Calculated properties

Formula, Symmetry, System, Functional, Result
BiCuOTe, P4/nmm, +1% equibiaxial strain in (100), DFT (r2SCAN), volume 19.8 Å³/atom
GaSe, -, "sheet, +1.6% biaxial strain in its plane", PBE+D4, electron affinity 4.01 eV